DFT results

Compound	Theory	Remark	Result
the gas-phase reaction CH2C(OH)CHCO → CH2C(CH)OH + CO	r²SCAN+rVV10//PBE0-D3(BJ)	not checked against measurements; a species has a lower, rearranged form	enthalpy change for the reaction at 298 K 293.7 kJ mol⁻¹
the gas-phase reaction BMe2(nPr) → BHMe2 + propene	PBE0-D3(BJ)	not checked against measurements	ΔH(298 K) of reaction 138.1 kJ mol⁻¹; ΔS of reaction at T = 298 K and p = 1 bar 165 J/(mol K)